BEEF-vdW, on RPBE's structures gives the (10-10) surface of LiOs2O6 in P321 a BEEF-vdW hydrogen adsorption energy E_ads of -0.47 eV, a BEEF-vdW sulfur adsorption energy E_ads of 0.14 eV and a BEEF-vdW adsorption energy difference (H minus S) of -0.60 eV.